Pb₆CdTe₇ [I4/mmm] | PBEsol | lattice constant a: 4.529 Å | lattice constant c: 44.47 Å
W₂Ti₃V₃Si₈ [Pmm2], Mn on the W site (next to 6 Si, 2 Ti and 4 W), substitution level 1/4 | r2SCAN | lattice constant a: 2.921 Å | lattice constant b: 7.899 Å | lattice constant c: 9.602 Å | mean distance from the doped site to its 12 nearest neighbours: 2.657 Å | change in volume per atom: -1.418 %
InGa₅P₄As₂ [Cm] | r2SCAN | lattice constant a: 14.73 Å | lattice constant b: 3.942 Å | lattice constant c: 9.419 Å
Sb₈Se₃ [C2/m], S on the Se site (3-fold site), substitution level 1/9 | r²SCAN+D3(BJ) | lattice constant a: 7.259 Å | lattice constant b: 4.195 Å | lattice constant c: 21.11 Å | mean distance from the doped site to its 3 nearest neighbours: 2.710 Å | change in volume per atom: -0.564 %
BiS₂ [C2/m], I on the S site (site 4 of 4), substitution level 1/24 | r²SCAN+D3(BJ) | lattice constant a: 16.00 Å | lattice constant b: 4.039 Å | lattice constant c: 11.47 Å | mean distance from the doped site to its nearest neighbour: 2.883 Å | change in volume per atom: 2.762 %
Y₂VPO₈ [I4̄m2], Sb on the P site, substitution level 1/4 | r2SCAN | lattice constant a: 7.064 Å | lattice constant c: 6.244 Å | mean distance from the doped site to its 4 nearest neighbours: 1.861 Å | change in volume per atom: 2.455 %
Cd₄ZnS₄Se [R3m] | HSE06 | lattice constant a: 4.134 Å | lattice constant c: 50.70 Å | density: 4.794 g/cm³ | mean distance to the nearest neighbour: 2.499 Å | shortest distance between two atoms: 2.344 Å
ordered Na₀.₈Li₀.₂I [Immm] | HSE06 | lattice constant a: 4.498 Å | lattice constant b: 6.423 Å | lattice constant c: 22.65 Å | density: 3.723 g/cm³ | mean distance to the nearest neighbour: 3.158 Å | shortest distance between two atoms: 3.071 Å
Fe₃Si₄ [C2/m] | PBEsol | lattice constant a: 10.82 Å | lattice constant b: 3.605 Å | lattice constant c: 4.638 Å | density: 5.374 g/cm³ | mean distance to the nearest neighbour: 2.278 Å | β of the conventional cell: 107.1 °
Pd7Au6Sn3 [P4/mmm] | r2SCAN | lattice constant a: 4.028 Å | lattice constant c: 16.61 Å
MgZn₂O₃ [P3̄m1], Ga on the Zn site (site 2 of 2), substitution level 1/16 | r2SCAN | lattice constant a: 3.013 Å | lattice constant c: 14.76 Å | mean distance from the doped site to its 6 nearest neighbours: 2.048 Å | change in volume per atom: 0.976 %
ZnBr₂ [I4̄2d], Cd on the Zn site, substitution level 1/10 | r2SCAN | lattice constant a: 5.833 Å | lattice constant c: 10.78 Å | mean distance from the doped site to its 4 nearest neighbours: 2.621 Å | change in volume per atom: 1.520 %
Cs₂VBr₆ [Fm3̄m], Pb on the vanadium site, substitution level 1/4 | r2SCAN | lattice constant a: 10.83 Å | mean distance from the doped site to its 6 nearest neighbours: 2.723 Å | change in volume per atom: 2.483 %
ordered W₀.₇₅Mo₀.₂₅O₃ [Pmm2] | r2SCAN | lattice constant a: 5.311 Å | lattice constant b: 10.62 Å | lattice constant c: 3.979 Å
Sc₄HfPd₅ [P4/mmm] | r2SCAN | lattice constant a: 3.294 Å | lattice constant c: 16.61 Å | density: 8.206 g/cm³ | mean distance to the nearest neighbour: 2.833 Å | shortest distance between two atoms: 2.814 Å
SrMo17C18 [R3m] | r2SCAN | lattice constant a: 8.844 Å | lattice constant c: 17.03 Å
Y2CuGa, (110) film, about 7 Å thick | PBEsol | lattice constant a: 4.937 Å | lattice constant b: 6.982 Å | mean distance to the nearest neighbour: 2.925 Å | height between the outermost atoms: 5.149 Å
Fe3Co4 [I4/mmm] | PBEsol | lattice constant a: 2.792 Å | lattice constant c: 19.58 Å | density: 8.774 g/cm³ | mean distance to the nearest neighbour: 2.400 Å | shortest distance between two atoms: 2.386 Å
SrCa₃Mg [Pm3̄m] | PBEsol | lattice constant a: 8.372 Å
MgCo2P2 [I4/mmm], In substituting for Mg, 1 in 5 | r2SCAN | lattice constant a: 3.771 Å | lattice constant c: 8.932 Å | mean distance from the doped site to its 16 nearest neighbours: 2.907 Å | change in volume per atom: 1.468 %
Hf₉Re₄O₃ [P6₃/mmc] | r2SCAN | lattice constant a: 8.406 Å | lattice constant c: 8.485 Å
Ti3WCu2 [P4/mmm], Pd substituting for Cu, 12.5% Pd | r2SCAN | lattice constant a: 3.149 Å | lattice constant c: 9.087 Å | mean distance from the doped site to its 14 nearest neighbours: 2.889 Å | change in volume per atom: 0.813 %
pyrite-type PbO₂, Al on the Pb site, substitution level 1/16 | r2SCAN | lattice constant a: 5.319 Å | mean distance from the doped site to its 6 nearest neighbours: 1.957 Å | change in volume per atom: -2.635 %
TiVMo₂N₄ [P3m1], Mn on the vanadium site, substitution level 1/4 | r2SCAN | lattice constant a: 2.835 Å | lattice constant c: 10.98 Å | mean distance from the doped site to its 6 nearest neighbours: 2.080 Å | change in volume per atom: -0.279 %
Mg₂SiO₄ [I4₁/amd], As on the Mg site, substitution level 1/8 | r2SCAN | lattice constant a: 5.742 Å | lattice constant c: 8.284 Å | mean distance from the doped site to its 6 nearest neighbours: 2.235 Å | change in volume per atom: 4.531 %
Sc₂CuAl [P4/mmm] | r2SCAN | lattice constant a: 3.249 Å | lattice constant c: 6.914 Å
chalcostibite CuSbS₂, Ru on the Sb site, substitution level 1/8 | r2SCAN | lattice constant a: 6.080 Å | lattice constant b: 3.750 Å | lattice constant c: 14.16 Å | mean distance from the doped site to its 3 nearest neighbours: 2.340 Å | change in volume per atom: -3.856 %
Ag₂CuAl [P4mm], Ga on the Al site, substitution level 1/8 | r2SCAN | lattice constant a: 2.983 Å | lattice constant c: 6.804 Å | mean distance from the doped site to its 13 nearest neighbours: 2.777 Å | change in volume per atom: 0.123 %
Co₄Si₅ [P2₁/m] | r2SCAN | lattice constant a: 5.532 Å | lattice constant b: 3.377 Å | lattice constant c: 11.61 Å
Sc₆AlSn [P4/mmm], Pb on the Sn site, substitution level 1/4 | r2SCAN | lattice constant a: 4.476 Å | lattice constant c: 8.940 Å | mean distance from the doped site to its 12 nearest neighbours: 3.220 Å | change in volume per atom: 0.372 %
In₄Al₃P₅Sb₂ [Cm], As on the Sb site (next to 3 Al and 1 In), substitution level 1/4 | r2SCAN | lattice constant a: 18.02 Å | lattice constant b: 4.147 Å | lattice constant c: 10.19 Å | mean distance from the doped site to its 4 nearest neighbours: 2.529 Å | change in volume per atom: -1.785 %
Mo₅Ge₃C [P6₃/mcm], Re on the Mo site (8-fold site), substitution level 1/20 | r2SCAN | lattice constant a: 7.411 Å | lattice constant c: 5.296 Å | mean distance from the doped site to its 8 nearest neighbours: 2.616 Å | change in volume per atom: -0.235 %